Task: estimate the RPBE ΔSCF on r2SCAN+rVV10 geometries result for a surface Ir atom (bonded to 9 Ir, and to O of the adsorbate; 0.1 Å above the adsorbate-free surface's top heavy atom; one of 2 alike) beside intact adsorbed O2 on pristine iridium (111) substrate (at a coverage of 0.98/nm²).
Answer: Ir 4f7/2 core-electron binding energy (CEBE) from E_F on a scale anchored to one measured line 60.83 eV and Ir 4f7/2 binding energy shift relative to the substrate peak 0.03 eV

Q: What does HSE06 on r2SCAN geometries give for a Ga atom (bonded to 4 O; 3.74 Å from the defect) at interstitial H (charge -1; as H on metal; nearest metals Zn at 1.7 Å, Zn at 1.7 Å, In at 2.6 Å, Ga at 3.3 Å and Zn at 3.3 Å) in amorphous InGaZnO4 (remark: such values missed their lab check; a learned potential made the glass; usually not the lowest form at this charge)?
A: The ⁷¹Ga quadrupolar coupling constant C_Q is 8.8 MHz.

Q: What does r2SCAN+rVV10 give for the reaction MoO2Cl2 → MoO2Cl* + Cl* at a full inhibitor layer of aniline (bound by aniline → C6H6N* + ½ H2; 1.9 per nm²), less one molecule per cell, on bare Ru(0001) (1.57 nm² cell) (remark: not checked against measurements)?
A: The reaction energy with the products still adsorbed, referenced to the separated reactants is -3.97 eV.

Task: estimate the transition-state theory on r2SCAN+rVV10 (no better than guessing on published processes) result for the initial uptake of bis(ethylcyclopentadienyl)ruthenium after the inhibitor butanal (100 Pa; a layer with a one-molecule gap in each cell wherever it stays) on clean Ru(0001) vs. methylated amorphous SiO2 as a proxy for SiOCH, with Si-CH3 and OH densities of 2.8 and 1.4 nm⁻² (precursor partial pressure 10 Pa) (remark: this method missed its lab check on sticking probabilities; first steps on ideal surfaces, not a film's selectivity; one patch of a glass that a learned potential made; the slab may have a lower form; this approach missed its lab check on selectivity; uptake on Ru(0001) may be too high; uptake on SiOCH may be too high).
Answer: orders of magnitude by which uptake on Ru(0001) is faster than on SiOCH at 250 °C 18.6 and orders of magnitude by which uptake on Ru(0001) is faster than on SiOCH at 350 °C 15.6

Task: estimate the r2SCAN meta-GGA result for a Zn atom (bonded to 4 O; 3.07 Å from the defect) at an O vacancy holding one H (charge -1; as H on metal; the missing O was bonded to 1 In and 2 Zn; nearest metals Zn at 1.6 Å, Zn at 1.9 Å, In at 2.0 Å, Zn at 3.0 Å and Zn at 3.1 Å) in amorphous In-Ga-Zn oxide (In:Ga:Zn = 1:1:2) (remark: not checked against measurements; a learned potential made the glass; it may ionize in a larger cell; metals trap two of the electrons, and in HSE06 such forms are almost never as stable as charge +1; without the cell's charged background, about 0.2 eV higher per unit of positive charge; with the core hole its sign may differ).
Answer: Zn 1s binding energy shift in the initial-state approximation, relative to the Zn mean in the pristine film 0.32 eV and Zn 1s BE shift (initial state only, same atom, defective minus pristine) 0.03 eV

Task: estimate the a collision-limit estimate on r2SCAN-D4//PBE0-D3(BJ) result for the gas-phase reaction GaMe2(NEtMe) → GaMe(NEtMe) + Me (remark: not checked against measurements).
Answer: upper bound on log10(k∞/s⁻¹) at 200 °C -14.6, upper bound on log10(k∞/s⁻¹) at 300 °C -8.9 and upper bound on log10(k∞/s⁻¹) at 400 °C -4.9

Task: estimate the scalar-relativistic Hartree-Fock result for a free pair of neutral chromium and cesium atoms (lowest electronic state found, relative to the separated-atom limit) (remark: not checked against measurements).
Answer: pair potential V(r) at r = 2.2 Å 3.510 eV, pair potential V(r) at r = 2.4 Å 2.182 eV, pair potential V(r) at r = 2.6 Å 1.412 eV, pair potential V(r) at r = 2.8 Å 0.920 eV and pair potential V(r) at r = 3 Å 0.585 eV

Task: estimate the DFT (PBEsol) result for cubic Ta (tantalum) in Im-3m (pulled along [100] under a steady isostatic pressure of 8 GPa, otherwise free to deform, stress and strain zeroed after pressurization).
Answer: true stress at 15% elongation 16.9 GPa, true stress at 16.7% elongation 17.2 GPa, true stress at 17.5% elongation 17.2 GPa, true stress at 18.8% elongation 16.6 GPa and true stress at 20% elongation 15.5 GPa